Calculated properties

1. Fe₆LaCaBa₄O₁₆ (space group P4/mmm), O self-interstitial: r²SCAN+U binding energy of a single interstitial O atom 0.23 eV, relaxation volume of one O interstitial -3.9 Å^3, O-induced change in net cell magnetic moment (one atom added) 0.00 Bohr magnetons, magnitude of the relaxation volume of a single O interstitial 3.9 Å^3
2. SnSrN₂ (space group I-42d): HSE06 calculated direct band gap 2.18 eV
3. Ni₂Fe₅Nb₄Si(112) slab (space group C2/m): r²SCAN γ_surf 2.68 J m⁻²
4. AlSiTe (space group R-3m): r²SCAN+D4 modulus of rigidity 21 GPa, Young modulus 51 GPa
5. ε-Fe2N-type ditungsten carbide(10-10) slab: r²SCAN WF 4.23 eV; vs experimental value: W2C (phase not stated): work function 4.58 eV (Richardson constant 190 A/cm2K2)
6. Al₅K₃Te₈ (space group C2): r²SCAN+rVV10 volume 31.3 Å^3/atom
7. Fe2Co3NiGaSi (space group Pmn21): r²SCAN ρ 8.14 g/cm3, energy above the convex hull of competing phases 39 meV per atom, cohesive energy per atom 4.79 eV/atom, Fermi-level density of states 0.46 per eV per atom
8. Nb₃O₇(001) slab (space group C2/m), slab: large: learned potential, on a structure that it relaxed and DFT didn't H adsorption energy from a machine-learned potential (geometry optimized with that potential, not DFT) 0.40 eV